Calculated properties

| Crystal | Space group | Method | Remark | Heat of formation [eV atom⁻¹] | experiment |
|---|---|---|---|---|---|
| rhombohedral GeBi2Te4 | R-3m, no. 166 | PET-OMat-S (machine-learned potential) | doubtful: it includes the strain energy of another functional's geometry | -0.18 | formation enthalpy = -114 kJ/mol |